Simulation summary

At the r2SCAN level, Nb<sub>8</sub>Rh<sub>23</sub>Bi (P4/mmm) shows a crystallographic density D<sub>x</sub> of 11.67 g cm⁻³, a formation energy with respect to competing phases of 40 meV atom⁻¹, an E<sub>coh</sub> per atom of 6.11 eV atom⁻¹ and a density of states at the Fermi level of 0.45 per eV per atom. According to r2SCAN, Lu<sub>15</sub>Bi<sub>16</sub>TaO<sub>48</sub> (R3) has a crystallographic density D<sub>x</sub> of 9.47 g cm⁻³, a formation energy with respect to competing phases of 88 meV atom⁻¹, an E<sub>coh</sub> per atom of 5.55 eV atom⁻¹ and a density of states at the Fermi level of 0.16 per eV per atom. According to r2SCAN, Fe<sub>19</sub>Si<sub>12</sub>O<sub>48</sub> (P-1) has a calculated electronic band gap of 0.00 eV. At the an optimally tuned hybrid with spin-orbit coupling level, Cu<sub>2</sub>HgSiSeS<sub>3</sub> (Cm) shows a calculated electronic band gap of 1.57 eV. At the r2SCAN level, FePd7 (Fm-3m) (elements: metals) shows a lowest energy change on exchanging the positions of two dissimilar atoms of -0.56 eV. According to r2SCAN, MnRh<sub>6</sub>In<sub>5</sub> (Cmmm) has a v<sub>F</sub> (rms) of 5.65 10⁵ m/s, an a-axis plasma energy ħω_p of 4.15 eV, a plasma frequency along the b axis of 2.28 eV and a plasma frequency along the c axis of 2.79 eV. At the r2SCAN level, Ag<sub>2</sub>ZnSiO<sub>4</sub> (Pc) shows an incompressibility of 113 GPa. At the r2SCAN level, Ag2HgO2 (P43212) shows a ΔH<sub>f</sub> of -0.27 eV atom⁻¹. According to r2SCAN, the neutral Ca vacancy in CaPt<sub>2</sub>AlSi (P4/nmm) has a change in net magnetic moment per vacancy of 0.00 μB. According to r2SCAN+rVV10, a CrTaSe<sub>5</sub>(100) slab (P2<sub>1</sub>/m) has a work function Φ of 4.85 eV. According to r2SCAN, Ni in an interstitial position in InIr<sub>2</sub>O<sub>6</sub> (P2<sub>1</sub>/m) (remark: may include the filling of a band) has a binding energy E<sub>b</sub> of one inserted Ni atom of 0.05 eV. At the r2SCAN level, Sc<sub>5</sub>Sb<sub>4</sub>Se (R-3m) shows a V/N of 24.4 Å³/atom. According to RPBE, a TmRu<sub>3</sub>B<sub>2</sub>(10-10) slab (P6/mmm) has an E<sub>ad</sub> of H using RPBE of -0.78 eV, a RPBE-calculated adsorption energy E<sub>ads</sub> for NH<sub>2</sub> of -1.03 eV and a ΔE_H* − ΔE_NH<sub>2</sub>* from RPBE of 0.25 eV. According to r2SCAN, an ordered In<sub>0.5</sub>Ga<sub>1.5</sub>O<sub>3</sub>(10-1) slab (Cm) (remark: may be polar) has a surface energy per unit area of 0.89 J m-2. At the r2SCAN+rVV10 level, Rb<sub>3</sub>BiSe<sub>3</sub> (P2<sub>1</sub>3) shows a magnetization M of 0.00 Bohr magnetons per atom. According to r2SCAN, In<sub>2</sub>Hf<sub>5</sub>N<sub>3</sub> (R-3m) has a shear modulus of 107 GPa and a Young's modulus of elasticity of 266 GPa. According to r2SCAN+U+rVV10, CdI2-type GeI<sub>2</sub> (P-3m1) has a crystallographic density D<sub>x</sub> of 5.09 g cm⁻³ and a formation energy with respect to competing phases of -42 meV atom⁻¹. According to r2SCAN, a Ba<sub>5</sub>Cr<sub>5</sub>O<sub>14</sub>(11-20) slab (P-3m1) has a work function Φ of 3.68 eV. According to vdW-DF3-opt2, Pd<sub>2</sub>Se<sub>3</sub> (Pmmn) has a magnetization M of 0.00 Bohr magnetons per atom. According to PBE0, Sr2Hf7O16 (R-3) has a high-frequency dielectric constant ε<sub>∞</sub> of 3.99, a frequency of the lowest Γ-point optical mode of 97 1/cm and a highest Γ-point phonon frequency including LO–TO splitting of 795 1/cm. According to r2SCAN, a Fe<sub>2</sub>ReAl(102) slab (P4/mmm) has a surface energy per unit area of 2.63 J m-2. At the r2SCAN+rVV10 level, La<sub>5</sub>NiAu<sub>2</sub> (Pbam) shows a shear modulus of 13 GPa and a Young's modulus of elasticity of 35 GPa. According to r2SCAN, cubic Rh3UB (Pm-3m, cubic) has an elongation of the Wulff shape of 1, an ECS flatness of 1, a Wulff-averaged surface energy of 1.959 J m-2, a 5 nm particle formation energy of -0.462 eV atom⁻¹ and a Wulff shape sphericity Ψ of 0.98. According to r2SCAN, a PbIn<sub>2</sub>S<sub>4</sub>(100) slab (Pnma) has an ionisation energy of 6.39 eV. At the r2SCAN level, Ba<sub>2</sub>CrNbO<sub>6</sub> (P6<sub>3</sub>/mmc) (remark: without LO-TO splitting) shows an ω<sub>max</sub>(Γ) of 799 1/cm. At the r2SCAN level, USi<sub>3</sub> (Pm-3m) shows an incompressibility of 122 GPa. According to r2SCAN+rVV10, Ag<sub>8</sub>MnSb<sub>7</sub>S<sub>8</sub> (P1) has a ΔH<sub>f</sub> of -0.10 eV atom⁻¹. At the r2SCAN level, BaPd<sub>3</sub>Zn<sub>2</sub> (P6/mmm) shows a magnetization M of 0.00 Bohr magnetons per atom. At the r2SCAN+rVV10 level, ordered TlSe<sub>0.5</sub>S<sub>0.5</sub> (Fmmm) shows a V/N of 27.1 Å³/atom. At the r2SCAN level, VCo (Pm-3m) (no spin) shows a ΔH<sub>f</sub> of 0.15 eV atom⁻¹. At the HSE06 level, Be<sub>35</sub>ReO<sub>36</sub> (Cm) shows a calculated electronic band gap of 2.13 eV. At the r2SCAN+rVV10 level, Ga<sub>2</sub>SiTe (I-42d) shows a ΔH<sub>f</sub> of -0.18 eV atom⁻¹.